First-principles data

With r²SCAN, we obtain for Hf9Os8Pd8Ti3 (C2/m) an energy of formation of -0.75 eV per atom.
Calculations on the (011) surface of Sr2InAlO5 (Ima2) with r²SCAN (remark: may be polar) yield a surface energy of 1.40 J/m².
Calculations on BC24N7Zr32 (P4/mmm) with GGA-PBEsol yield a density of 6.85 g/cm³, an energy above competing phases of 17 meV/atom and a states at Fermi level of 0.20 per eV per atom.
Calculations on GeLa3NaSe3 (I4132) with r²SCAN yield a bulk modulus of 50 GPa.
Calculations on NaBaAlWO6 (F-43m) with r²SCAN yield an energy of formation of -2.78 eV per atom.
Calculations on the (215) surface of La3Al2O7 (I4/mmm) with r²SCAN yield a surface energy of 1.30 J/m².
With r²SCAN, we obtain for the (111) surface plane of AlBiCu16Si7Te32Zn7 (Cm) a surface energy of 0.33 J/m².
With r²SCAN, we obtain for the (11-21) surface plane of VZn4Zr (P63mc) a surface energy of 1.79 J/m².
Calculations on BiLi7S2 (I4/mmm) with HSE06 with spin-orbit coupling yield a theoretical band gap of 0.77 eV.
Calculations on TlAgMgCdSe4 (P-42c) with r²SCAN yield a net moment of 0.00 μB per atom.
With r²SCAN, we obtain for N10Zr9 (P63/mmc) a shear modulus of 131 GPa and a Young's modulus of 331 GPa.
Calculations on Cu-site Ni in AlBeCuMgS4 (I-4) with the study of a defect (r2SCAN, against HSE06's band edges) yield a defect's formation energy in mid-gap, under the growth that favours it of 0.45 eV.